{"formula": "monoclinic ThTa2O7", "sg": "C2/m", "case": "p-type carriers", "xc": "HSE06 with spin–orbit coupling", "Seebeck coefficient (1e+18 cm⁻³ doping, 900 K) [μV K⁻¹]": 749, "Seebeck coefficient (1e+19 cm⁻³ doping, 900 K) [μV K⁻¹]": 550, "Seebeck coefficient (1e+20 cm⁻³ doping, 900 K) [μV K⁻¹]": 352, "Seebeck coefficient (1e+21 cm⁻³ doping, 900 K) [μV K⁻¹]": 158}
{"formula": "orthorhombic strontium cerate", "case": "electron transport", "xc": "r²SCAN with spin–orbit coupling", "remark": "The electrons are so heavy that they may hop rather than move in bands, which the calculation assumes", "Seebeck coefficient (1e+18 cm⁻³ doping, 900 K) [μV K⁻¹]": -1003, "Seebeck coefficient (1e+19 cm⁻³ doping, 900 K) [μV K⁻¹]": -806, "Seebeck coefficient (1e+20 cm⁻³ doping, 900 K) [μV K⁻¹]": -608, "Seebeck coefficient (1e+21 cm⁻³ doping, 900 K) [μV K⁻¹]": -411}
{"formula": "AgCuIn2Te4", "sg": "I-42m", "case": "electrons", "xc": "r²SCAN with spin–orbit coupling", "remark": "The undoped crystal's own electrons and holes change the coefficient by 10 μV/K or more up to 10¹⁹ per cm³ at 600 K and up to 10¹⁹ at 900 K, and the second set's often at heavier doping and lower temperature too. Those values hang on the gap, and on giving electrons and holes the same relaxation time. r2SCAN usually makes a gap too narrow. HSE06 gives these bands a gap of 0.52 eV", "Seebeck coefficient (1e+18 cm⁻³ doping, 900 K) [μV K⁻¹]": -124, "Seebeck coefficient (1e+19 cm⁻³ doping, 900 K) [μV K⁻¹]": -171, "Seebeck coefficient (1e+20 cm⁻³ doping, 900 K) [μV K⁻¹]": -137}
{"formula": "monoclinic TlAgV2O6", "sg": "C2/c", "case": "electron transport", "xc": "r²SCAN with spin–orbit coupling", "remark": "The electrons are so heavy that they may hop rather than move in bands, which the calculation assumes", "Seebeck coefficient (1e+18 cm⁻³ doping, 900 K) [μV K⁻¹]": -857, "Seebeck coefficient (1e+19 cm⁻³ doping, 900 K) [μV K⁻¹]": -659, "Seebeck coefficient (1e+20 cm⁻³ doping, 900 K) [μV K⁻¹]": -461, "Seebeck coefficient (1e+21 cm⁻³ doping, 900 K) [μV K⁻¹]": -262}
{"formula": "orthorhombic Cu3TaSe2S2", "sg": "Cmm2", "case": "p-type carriers", "xc": "HSE06 with spin–orbit coupling", "Seebeck coefficient (1e+18 cm⁻³ doping, 900 K) [μV K⁻¹]": 712, "Seebeck coefficient (1e+19 cm⁻³ doping, 900 K) [μV K⁻¹]": 514, "Seebeck coefficient (1e+20 cm⁻³ doping, 900 K) [μV K⁻¹]": 323, "Seebeck coefficient (1e+21 cm⁻³ doping, 900 K) [μV K⁻¹]": 153}
{"formula": "orthorhombic CsZn2HP2O8", "sg": "Cmce", "case": "electron transport", "xc": "r²SCAN with spin–orbit coupling", "Seebeck coefficient (1e+18 cm⁻³ doping, 900 K) [μV K⁻¹]": -552, "Seebeck coefficient (1e+19 cm⁻³ doping, 900 K) [μV K⁻¹]": -356, "Seebeck coefficient (1e+20 cm⁻³ doping, 900 K) [μV K⁻¹]": -171}
{"formula": "hexagonal Yb4Mg3H14", "sg": "P-62m", "case": "p-type carriers", "xc": "r²SCAN with spin–orbit coupling", "remark": "The undoped crystal's own electrons and holes change the coefficient by 10 μV/K or more up to 10¹⁹ per cm³ at 300 K, up to 10²¹ at 600 K and up to 10²¹ at 900 K, and the second set's often at heavier doping and lower temperature too. Those values, of which some even have their sign reversed, hang on the gap, and on giving electrons and holes the same relaxation time. r2SCAN usually makes a gap too narrow. HSE06 gives these bands a gap of 1.83 eV; The holes are so heavy that they may hop rather than move in bands, which the calculation assumes", "Seebeck coefficient (1e+18 cm⁻³ doping, 900 K) [μV K⁻¹]": -238, "Seebeck coefficient (1e+19 cm⁻³ doping, 900 K) [μV K⁻¹]": -239, "Seebeck coefficient (1e+20 cm⁻³ doping, 900 K) [μV K⁻¹]": -246, "Seebeck coefficient (1e+21 cm⁻³ doping, 900 K) [μV K⁻¹]": -305}
{"formula": "monoclinic NbOI2 (niobium oxide diiodide)", "sg": "C2", "case": "p-type carriers", "xc": "HSE06 with spin–orbit coupling", "Seebeck coefficient (1e+18 cm⁻³ doping, 900 K) [μV K⁻¹]": 760, "Seebeck coefficient (1e+19 cm⁻³ doping, 900 K) [μV K⁻¹]": 563, "Seebeck coefficient (1e+20 cm⁻³ doping, 900 K) [μV K⁻¹]": 365, "Seebeck coefficient (1e+21 cm⁻³ doping, 900 K) [μV K⁻¹]": 174}